crystal	space group	case	method	P nearest-neighbour distance at the dislocation core (q = +1) [Å]	Löwdin charge on P at the dislocation core in charge state +1 [e]	distance of the lowest-energy site from the dislocation core centre, charge state +1 [Å]	excess Voronoi cell volume in the defect-free core at its preferred segregation site (charge state +1) [%]
SiC	P63mc	P on Si's site at the Si core of the basal 90° Shockley partial, 4H polytype, Burgers vector 1/3⟨1-100⟩, line along ⟨11-20⟩, glide plane (0001), core structure: glide set, with the double-period reconstruction, one defect per 12.3 Å of line	r²SCAN	1.8	0.92	2.6	12.3